At the r2SCAN meta-GGA level, a Zn atom (bonded to 4 O; 3.27 Å from the defect) at an O vacancy with one H 3.9 Å away (charge -1; as H on metal; the missing O was bonded to 4 Zn; the metals nearest to the vacant site are Zn at 1.6 Å, Zn at 1.8 Å, Zn at 1.9 Å, Zn at 2.1 Å and Zn at 2.9 Å) in amorphous Ga-Zn oxide (Ga:Zn = 1:2) (remark: such values missed their lab check; a learned potential made the glass; it may ionize in a larger cell; metals trap two of the electrons, and in HSE06 such forms are almost never as stable as charge +1) shows a ⁶⁷Zn quadrupolar coupling constant C_Q of -8.0 MHz and an asymmetry ηQ of the quadrupole coupling tensor of 0.67. At the transition-state theory with Eckart tunneling on CCSD(T)//ωB97X-D3(BJ) level, the formation of Zn(CH3CH)(C2H5) and NH3 from Zn(C2H5)2 and NH2 via gas-phase abstraction (remark: this method's rates of abstraction were about tenfold off measurements; its basis overbinds saddles with such heavy atoms, so the barrier is probably too low) shows a base-10 logarithm of the limiting high-pressure rate constant k∞ in cm³ molecule⁻¹ s⁻¹ at 100 °C of -15.5, a base-10 logarithm of the limiting high-pressure rate constant k∞ in cm³ molecule⁻¹ s⁻¹ at 200 °C of -15.0, a base-10 logarithm of the limiting high-pressure rate constant k∞ in cm³ molecule⁻¹ s⁻¹ at 300 °C of -14.6 and a base-10 logarithm of the limiting high-pressure rate constant k∞ in cm³ molecule⁻¹ s⁻¹ at 400 °C of -14.2. At the optB88-vdW//rev-vdW-DF2 level, CH3C(C)CH* → CH3CC* + CH* on the Al/Cu-terminated θ-CuAl2(101) surface (remark: not checked against measurements) shows a ΔEr (each adsorbed species calculated separately) of 1.00 eV. At the LC-ωPBE-D3(BJ)/SMD//B3LYP-D4 level, the Ge(SiH3)3-H cluster modelling SiGe, with its Ge-H bond oxidized by CH3C(O)OOH + HF in aqueous solution (3 further explicit waters, etchant at 1 mol/L, its parts already together, one-step oxidation) (remark: this method missed its lab check) shows a complexation free energy at 25 °C (reactant complex minus separated reactants) of 18.2 kJ/mol, a free-energy barrier from the separated reactants for formation of the Ge–O and H–O bonds with cleavage of the Ge–H and O–O bonds at 25 °C of 145.3 kJ/mol and a relative Gibbs energy of the post-reaction complex (25 °C, separated reactants as zero) of -339.0 kJ/mol. At the rev-vdW-DF2//r²SCAN+rVV10 level, the etch step F2(g) → F (on a further Br) + F (on the site's neighbour Br), with the surface's Si-Br parted (the first reaction of F2 near the Si-Si back bond of (*Si)2SiBr2; once the site has reacted with 1 Br2) on dimerized Si(100)-(2×1) with one terminal Si-Br bond per dimer atom (1.18 nm² cell) (remark: not checked against measurements; includes the strain of a crowded layer; one ligand starts as a bridge to another atom) shows a reactant adsorption energy (negative if bound) of -0.33 eV and a ΔE (separated reactants → product) of -2.10 eV. At the PBEsol ΔSCF on r²SCAN+rVV10 geometries level, an F atom (in F4W; bonded to W; accepting an H bond from O; one of 3 alike) of the adsorbed product of the step O-H* + O-WF5* → (O)2WF4* + HF (earlier: WF6 binds at O-H and loses F as HF) on amorphous InGaZnO4 with 6.9 OH per nm² (coverage 0.86 per nm²) (remark: its lab check passed, but had no case like this; one small patch, and a learned potential made the glass; the surface is metastable, as it has a lower form; the product may have lower forms) shows a binding energy Eb of the fluorine 1s level with respect to the vacuum level of the surface without adsorbates (calibrated to one measured line) of 689.86 eV. According to r²SCAN ΔSCF on r²SCAN+rVV10 geometries, a surface In atom (bonded to 4 O, and to Cl of the adsorbate; 1.6 Å below the adsorbate-free surface's top heavy atom) beside reacted HfCl4 (split into Cl3Hf (on In and O) and Cl (on In)) on hydroxylated (111) surface of bixbyite-type In2O3 with a bridging OH coverage of 3.4 nm⁻² (coverage 0.56 per nm²) (remark: its lab check passed, but had no case like this; its calibration, in a metal, may not carry over; other products may be lower) has a binding energy Eb of the indium 3d5/2 level with respect to the vacuum level of the surface without adsorbates (calibrated to one measured line) of 448.79 eV. At the transition-state theory on HSE06-D3(BJ)//r²SCAN+rVV10 level, the reaction O-H* + O-Sn(OMe)3* → (O)2Sn(OMe)2* + MeOH (later ligand exchange; following O-H* + Sn(OMe)4 → O-Sn(OMe)3* + MeOH; the grafted Sn is bonded to one O and one OH of the surface) on hydroxylated rutile SnO2(110) with terminal OH at 4.7 nm⁻² and bridging OH at 4.7 nm⁻² (1.29 nm² cell) (remark: r2SCAN+rVV10 missed its lab check on barriers; a lower path may exist; sensitive to the slab's thickness; the products lie above the transition state; the starting surface has a lower form) shows a decadic logarithm of the kinetic constant for passing over the barrier, k in s⁻¹, at 100 °C of 6.7, a decadic logarithm of the kinetic constant for passing over the barrier, k in s⁻¹, at 200 °C of 7.9, a decadic logarithm of the kinetic constant for passing over the barrier, k in s⁻¹, at 300 °C of 8.8 and a decadic logarithm of the kinetic constant for passing over the barrier, k in s⁻¹, at 400 °C of 9.3. At the r²SCAN ΔSCF on r²SCAN+rVV10 geometries level, a C atom (in C7H20NSi, which has no bond to the surface; bonded to 3 H and C; 4.3 Å above the adsorbate-free surface's top heavy atom) of reacted SiMe3(NEt2) (turned into C7H20NSi (with H from the slab, with no bond to the surface)) on hydroxylated (001) surface of anatase TiO2 with 4.7 terminal OH groups per nm² (coverage 0.78 per nm²) (remark: its lab check passed, but had no case like this; the real surface's full reconstruction is left out; other products may be lower) shows a binding energy Eb of the carbon 1s level with respect to the vacuum level of the surface without adsorbates (calibrated to one measured line) of 291.70 eV. At the rev-vdW-DF2 on r²SCAN+rVV10 geometries level, one Se atom on free-standing monolayer 1H-WSe2 with two Se vacancies, one in each face and as close as they can be (remark: r2SCAN+rVV10 missed the one such barrier measured; bonds of the sheet break open; only between two bound sites, not for getting free; assumes that the spin changes freely; leaving the opening costs more; changing places with one of the sheet's atoms may be far easier; partly strain, at r2SCAN+rVV10's lattice constant) shows a permeation barrier across the sheet relative to the landing site of 2.91 eV. At the DFT (PBEsol) level, the band of the Si-O stretch of O bonded to Hf and Si (mixed with the Hf-O stretch of O bonded to Hf and Si; one mode per cell) at the reacting site before the step O-HfI3* + NH3 → O-HfI2(NH2)* + HI (earlier: HfI4 binds at O-H and loses I as HI) on α-cristobalite SiO2(101) with a single-silanol density of 4.9 nm⁻² (1.6 nm² cell) (remark: not checked against measurements; rough, from few k-points) shows an infrared intensity per cell, sum of the two in-plane polarizations of 220 km/mol. According to DD-PBE0 on HSE06 geometries, chlorine on the carbon site next to silicon on the carbon site (Cl_{C}–Si_{C}) in 4H-silicon carbide (P63mc) (4H polytype, charge +2, spin 1/2, on the hexagonal site of C and the quasi-cubic site of C, about Cs symmetry, nucleus: Si with 4 C at 1.88 to 1.89 Å and 1 Si at 2.64 Å, 2.64 Å from the atom with the most spin, mean of 2 alike) (remark: the isotropic part lacks core polarization) has a ²⁹Si Fermi contact term of -31.2 MHz and a ²⁹Si anisotropic hyperfine parameter b (with A∥ = a + 2b) of -0.76 MHz. At the r2SCAN meta-GGA level, silicon on the lanthanum site next to hydrogen at an interstitial site (Si_{La}–H_{i}) in A-lanthana (charge -2, C1 symmetry, local vibrational mode: the 3rd highest of 5) (remark: the structure may be metastable in r2SCAN) shows a kinetic energy distribution (KED) fraction for the H atom in the defect of 0.87, a normalized kinetic energy distribution (KED) weight in the mode for a neighboring O atom 1.71 Å away from the defect's Si of 0.03 and an angle of the mode eigenvector to the crystallographic c axis at the defect's hydrogen atom of 20 degrees. At the PBEsol ΔSCF on r²SCAN+rVV10 geometries level, a B atom (in BCl2; bonded to 2 Cl, and to 3 Co of the surface) of the adsorbed product of the step BCl3 → BCl2* + Cl* on bare Co(0001) (coverage 1.19 per nm²) (remark: its lab check passed, but had no case like this; the product may have lower forms) shows a B 1s BE (vs. EF, one-point calibration to experiment) of 190.58 eV. According to harmonic transition-state theory on r²SCAN+rVV10//rev-vdW-DF2, Al(CH3)2Cl* dissociation into Al(CH3)2* and Cl* on Al-terminated Al3Ti(110) with 15.0 preadsorbed F atoms per nm² (1.4 nm² cell) (remark: the same calculation in rev-vdW-DF2 missed its lab check on clean surfaces' barriers; the layer has a lower arrangement that the search missed; the surface itself rearranges; the layer rearranges into a higher form than its reference, and a lower one may exist; may include a further rebuilding of the surface; any barrier to entering the layer is left out; only an estimate, as no saddle converged; may be too fast, as any rise to the separated fragments isn't counted) has a log10 γ (reaction probability per gas-phase collision with the surface, no blocking by the layer, 300 °C) of 0.0. At the PBEsol on r²SCAN+rVV10 geometries level, a freestanding (101)-oriented ZrO2 thin film 5 cation layers thick, cut from the ferroelectric orthorhombic Pca2_1 phase (polar axis c, bare) (remark: not checked against measurements; it may have no barrier to the lower form; only metastable) shows a vacuum level offset ΔE_vac (positive polar face minus negative polar face) of -1.28 eV. According to r²SCAN+rVV10, near-interfacial V_O in an amorphous ZrO2/Al2O3 bilayer, both layers amorphous (1.9 Å into the amorphous Al2O3 from interface 1, total charge 0, reaction: the O vacancy + H2 → 2 H on its cations) (remark: one path at one site in one model; not checked against measurements) has an energy barrier from the initial state to the transition state of 1.11 eV, a reverse energy barrier of 2.37 eV and an energy of reaction (final minus initial state) of -1.26 eV. At the r²SCAN+rVV10 level, the reaction Hf-O + H2S → Hf-SH + H-O of one molecule with one Hf-O bond in HfO2 in the amorphous state (at one 2.48 Å bond picked as typical, with the attacked Hf bonded to 7 O, and the leaving O to 3 Hf at angles of 96° and 138° to the bond, before the molecule comes) (remark: a learned potential made the glass) shows an atoms-in-molecules (AIM) charge on the Hf undergoing attack of 2.63 e and a Bader charge q(O) of the leaving atom of -1.32 e. At the ωB97M-V/SMD//B3LYP-D4 level, the intermediate in the aqueous cleavage of the Si-Si bond of SiF3-SiH2PH2 (a cluster model of phosphorus-doped silicon) by HF (3 further explicit waters, etchant at 1 mol/L, associative path; at this point: adduct) shows a Si–Si(leaving group) Wiberg bond index of 0.83, an IAO-derived charge of the silicon center of 1.68 e, an IAO charge on the leaving Si of 0.25 e and a Wiberg bond order (WBO) of the new silicon–oxygen bond of 0.32. According to HISS, palladium on the magnesium site (Pd_{Mg}) in magnesia (net spin 1 μB at charge +1 and 2 μB at charge 0) (remark: such barriers missed their lab check, and real ones can be far lower) has a classical e⁻ capture barrier (CCD curve crossing, q_initial = +1) of 1.61 eV, a ΔEb for e⁻ capture (Marcus), initial charge state +1 of 1.97 eV and an Eb (Marcus), hole capture, q = 0 of 0.15 eV. At the dielectric-dependent range-separated hybrid r²SCAN level, an isolated F adatom on a freestanding 2H-phase WSe2 monolayer biaxially stretched by 4% shows a highest stable charge state of 1 e and a lowest accessible stable charge state q of -1 e. According to RPBE, Sn interfacial diffusion along the coincidence boundary between Cu(111) and 3C-SiC(111) terminated by Si (matched at 13:9 surface cells, rotated by 13.9°, SiC strained by -1.4% and -1.4%) (remark: the same calculation in r2SCAN missed its lab check; an idealized interface) has an energy of substitutional Sn relative to the lowest-energy Sn configuration there of 0.00 eV and an energy of the Sn–vacancy pair on the Cu lattice sites above the Sn ground-state configuration there of 0.60 eV. At the DD-PBE0 on HSE06 geometries level, La on Hf's site next to interstitial H in HfSiO4 (I41/amd) (charge -1, spin 1/2, about C1 symmetry, nucleus: H with 2 Si at 1.87 to 2.05 Å, 4 O at 1.91 to 2.14 Å and 1 La at 2.62 Å, part of the defect and with the most spin) (remark: this charge is never the stable one) shows an A_iso(¹H) of 1236 MHz, a T(¹H) (A∥ = A_iso + 2T) of 4.21 MHz and a N↑ − N↓ in the atom's Voronoi cell of 0.605 electrons. According to harmonic transition-state theory on optB88-vdW//rev-vdW-DF2, the elementary step Si2H6* → SiH3SiH2* + H* on F-covered Rh(111) with 11.9 preadsorbed F atoms per nm² (1.01 nm² cell) (remark: the same calculation in rev-vdW-DF2 missed its lab check on clean surfaces' barriers; an adsorbed state may be short-lived; it may split as it lands; the saddle has no imaginary mode on a rigid slab; may be too fast, as any rise to the separated fragments isn't counted; a reactant or product has no intact minimum) has a log10 of the forward rate coefficient in s⁻¹ at 200 °C of 11.3, a log10 of the forward rate coefficient in s⁻¹ at 300 °C of 11.5 and a log10 of the forward rate coefficient in s⁻¹ at 400 °C of 11.7. According to ωB97M-V//r²SCAN+rVV10, the reaction Hf(NMe2)2* + F* + Ga(NMe2)3(g) → Hf(NMe2)3* + GaF(NMe2)2(g) at a top Hf atom (originally bonded to 6 F) on HfF4(-111) (1.78 nm² cell) (remark: not checked against measurements; a state may be metastable) has a ΔE_uptake of the ligand of 0.38 eV. According to r²SCAN+rVV10, a free-standing (111) film of 6 cation layers cut from polar orthorhombic (Pca21) ZrO2 (polar axis c, with 1 × (OH⁻ added on the positive face and H⁺ added on the negative face), doped with 2 La for Zr and 1 O vacancy per 46 Å² cell, dopants in the outermost cation layer at the polarization's negative face) (remark: not checked against measurements; includes a lasting rearrangement of the host) has an effective coordination number averaged over La sites of 6.4, a mean La bond distance of 2.425 Å, a mean net atomic charge of La from Bader analysis of 2.16 e, a d_min(La–La) of 3.69 Å, a nearest oxygen vacancy–lanthanum distance of 3.70 Å and a mean change of the bond vectors well away from the dopants of 0.01 Å. At the r²SCAN with semicore states level, an In atom (bonded to 5 O at 2.07 to 2.20 Å) in amorphous InZnO_x (In/Zn = 2/1) (defect-free, quenched sample 4) (remark: such values missed their lab check, which had only other elements; a learned potential made the glass) shows a ¹¹⁵In C_Q of 214 MHz. At the r2SCAN meta-GGA level, P bound to the N vacancy in ditantalum nitride (P-31m) (the lowest of the inequivalent N sites, P next to 6 Ta) (remark: not checked against measurements; the lowest interstitial has a host atom off its site, which may take a high barrier to reach; in the undisturbed crystal it would dissolve less, bind to vacancies more strongly and perhaps move faster) shows an interstitial P–vacancy binding energy without zero-point correction (positive = attractive) of 2.35 eV and an Eb of interstitial P to the vacancy (with ZPE, Eb > 0 for attraction) of 2.35 eV. According to RPBE on r²SCAN geometries, platinum on the nitrogen site (Pt_{N}) in divanadium nitride (P-31m) (the lowest of the inequivalent sites) (remark: not checked against measurements) has a solution energy of Pt relative to bulk Pt and N2 of 5.63 eV. According to LAK on r²SCAN geometries, a Zn atom (bonded to 3 O and 1 H; to 4 O without the defect; 1.68 Å from the defect) at an O vacancy holding two H (charge 0; as two H on metals; the missing O was bonded to 1 In, 1 Ga and 2 Zn; nearest metals In at 2.1 Å, Zn at 2.1 Å, Zn at 2.1 Å, Ga at 2.5 Å and Zn at 3.4 Å) in amorphous multicomponent oxide with In, Ga and Zn cations in a mole ratio of 1:1:2 (remark: such values missed their lab check; a learned potential made the glass) has a ⁶⁷Zn quadrupolar coupling constant C_Q of 8.5 MHz. According to LAK on r²SCAN geometries, an O atom (bonded to 1 In and 2 Ga at 1.81 to 2.20 Å) (the lower in coupling of 2 such) in amorphous InGaO_x (In/Ga = 1/2) (defect-free, quenched sample 6) (remark: such values missed their lab check; a learned potential made the glass) has an oxygen-17 quadrupolar coupling C_Q of 4.78 MHz. According to optB88-vdW//rev-vdW-DF2, the reaction ZrF4* + Al* → ZrF3* + AlF* on Al-terminated D023-ZrAl3(110) (remark: the same calculation in rev-vdW-DF2 missed its lab check; the saddle is only one stage's, and another may be higher; DFT didn't follow the whole path) has an ETS − EIS, with the reactants adsorbed separately as the initial state of 1.26 eV.